DFT results

1. a-SiO2 (free OH areal density 1.4 nm⁻²), one impact of a neutral 25 eV Ne atom, incident at 90° to the surface plane, undeflected path 0.34 Å from O and 1.46 Å from Si, respectively 0.6 and 1.2 Å beneath the highest host atom, depth positive below that atom, target temperature 0 K: r²SCAN molecular dynamics (remark: the total energy wasn't well conserved; one trajectory, not a mean; a learned potential made the glass) gain in potential energy (at 41.5 fs) 14.77 eV, gain in potential energy (at 53.5 fs) 16.78 eV, gain in potential energy (at 101.5 fs) 15.55 eV, gain in potential energy (at 152.5 fs) 14.80 eV, gain in potential energy (at 246.5 fs) 11.03 eV, gain in potential energy (at 324.9 fs) 8.76 eV
2. Si0.5Ge0.5(100)-(2×1), with one Cl on each dimer atom, one impact of a neutral 25 eV Kr atom, incident along the normal, on a line that passes 0.53 Å from Cl 2.0 Å above the top and 1.22 Å from Ge at the top, slab at 0 K, depths below the host's highest atom, negative above it: r²SCAN molecular dynamics (remark: one trajectory, not a mean) gain in potential energy (at 61.5 fs) 4.94 eV, gain in potential energy (at 82.9 fs) 9.49 eV, gain in potential energy (at 187 fs) 15.31 eV, gain in potential energy (at 313 fs) 14.25 eV, gain in potential energy (at 397 fs) 13.00 eV, gain in potential energy (at 523 fs) 11.49 eV
3. clean Cu(111), one impact of a neutral 50 eV Ar atom, target at 0 K, bombarded at 55° to the normal, line of incidence 1.03 and 1.82 Å from two Cu atoms in the top surface plane, depth zero at the highest host atom, negative on the vacuum side: r²SCAN molecular dynamics (remark: one trajectory, not a mean) gain in potential energy (at 0.8 fs) -0.03 eV, gain in potential energy (at 5 fs) -0.03 eV, gain in potential energy (at 9.2 fs) 0.01 eV, gain in potential energy (at 13.4 fs) 0.13 eV, gain in potential energy (at 17.6 fs) 0.46 eV, gain in potential energy (at 21.8 fs) 1.19 eV
4. initially bare Mo(110), then modified (added H: 4.8 per nm²), recoil ejection of MoH from the surface, kick along the outward normal to the group MoH as a whole with ligands that it shared with its neighbours, which has 10 Mo-Mo, 1 Mo-H and 2 H-Mo bonds to the surface and whose Mo lies 1.10 Å below the highest atom, 0.84 nm² cell at 0 K, one trajectory after a recoil of 7.958 eV: r²SCAN molecular dynamics gain in potential energy (at 150.39 fs) 7.02 eV, gain in potential energy (at 198.79 fs) 7.24 eV
5. (110) face of silicon with every top atom singly terminated by hydrogen and a subsequent HF loading of 3.2 nm⁻², recoil ejection of SiH2F from the surface, 5.3 eV center-of-mass recoil of SiH2F along the outward normal, with its Si atom 0.95 Å below the highest atom and 1 Si-Si bond to the substrate, cell area 1.25 nm², T = 0 K, one trajectory: r²SCAN molecular dynamics gain in potential energy (at 11.8 fs) 0.61 eV, gain in potential energy (at 23.8 fs) 1.33 eV, gain in potential energy (at 38.8 fs) 1.91 eV, gain in potential energy (at 55.3 fs) 2.45 eV, gain in potential energy (at 77.8 fs) 3.26 eV, gain in potential energy (at 109.3 fs) 4.04 eV
6. initially bare β-Si3N4(10-10), then modified (added HF: 0.8 per nm²), recoil ejection of NH from the surface, kick along the outward normal to the group NH as a whole, which has 2 N-Si bonds to the surface and whose N lies 2.06 Å below the highest atom, 1.32 nm² cell at 0 K, one trajectory after a recoil of 9.198 eV: r²SCAN molecular dynamics gain in potential energy (at 91.62 fs) 7.26 eV
7. aminated monoclinic HfO2(001), with 3.8 bridging NH2 and 3.8 bridging OH per nm², then modified (added HF: 5.7 per nm²), recoil ejection of F from the surface, 8.616 eV primary knock-on atom F, 2.32 Å deeper than the outermost atom, 1 F–Hf bond to the slab, directed along the normal toward vacuum, 1.06 nm² cell, 0 K, one simulation: r²SCAN molecular dynamics (remark: the fragment may still share charge with the slab where its flight was stopped) gain in potential energy (at 5.87 fs) 0.92 eV, gain in potential energy (at 12.2 fs) 2.02 eV, gain in potential energy (at 17.88 fs) 2.54 eV, gain in potential energy (at 25.07 fs) 2.93 eV, gain in potential energy (at 31.29 fs) 3.27 eV, gain in potential energy (at 39.08 fs) 3.80 eV
8. initially bare Al(110), then modified (added O: 4.4 per nm²), recoil ejection of AlO from the surface, kick along the outward normal to the group AlO as a whole with ligands that it shared with its neighbours, which has 1 Al-Al, 3 Al-O and 1 O-Al bonds to the surface and whose Al lies 0.94 Å below the highest atom, 0.90 nm² cell at 0 K, one trajectory after a recoil of 11.85 eV: r²SCAN molecular dynamics gain in potential energy (at 7.54 fs) 1.70 eV, gain in potential energy (at 16.08 fs) 4.50 eV, gain in potential energy (at 26.17 fs) 6.61 eV, gain in potential energy (at 40.06 fs) 7.34 eV, gain in potential energy (at 62.56 fs) 6.55 eV, gain in potential energy (at 83.57 fs) 7.98 eV